Compound  Case  Theory  Remark  Initial-state chemical shift of the O 1s binding energy from its mean in the defect-free film [eV]  Defect-induced initial-state shift in the O 1s binding energy of the same atom [eV]
low-density amorphous structure of InGaZnO$_4$ at 5.24 grams per cubic centimetre  O atom (bonded to 2 In and 2 Zn; 2.82 Å from the defect) at an O vacancy (charge 0; the missing O was bonded to 1 Ga and 3 Zn; nearest metals Ga at 1.6 Å, Zn at 1.7 Å, Zn at 2.5 Å, Zn at 2.6 Å and Zn at 3.7 Å)  r2SCAN  not checked against measurements; a learned potential made the glass; with the core hole its sign may differ  0.33  0.15